compound; case; functional; remark; initial-state contribution to the O 1s binding energy shift from the average over O atoms in the defect-free film [eV]; initial-state chemical shift of the O 1s XPS binding energy from the same atom's defect-free value [eV]
InGaZnO4 (amorphous, low density, 4.75 g/cm³); "O atom (bonded to 1 Ga and 2 Zn; 3.29 Å from the defect) at an O vacancy holding one H (charge +1; as H on metal; the missing O was bonded to 1 In and 3 Zn; nearest metals Zn at 1.9 Å, In at 1.9 Å, Zn at 2.0 Å, Zn at 3.1 Å and Zn at 3.2 Å)"; r²SCAN; "not checked against measurements; a learned potential made the glass; without the cell's charged background, about 0.2 eV higher per unit of positive charge; with the core hole its sign may differ"; -0.08; 0.05